We ran DFT (PBEsol) on SnS (P-6m2) and found that its lowest optical phonon at the zone centre (negative if imaginary) is -113.3 cm⁻¹. When TaNbTi2Al12 (Pmmm, No. 47) is calculated with PET-OMat-S (machine-learned potential) (remark: without LO-TO splitting), the highest zone-center phonon is 351 cm-1.